{"compound": "TaTi3", "space_group": "Fm-3m", "method": "PBE", "remark": "doubtful: the cell and its end members may not have kept one structure", "ΔE_mix vs. Im-3m Ta and Im-3m Ti [meV/atom]": 11.44}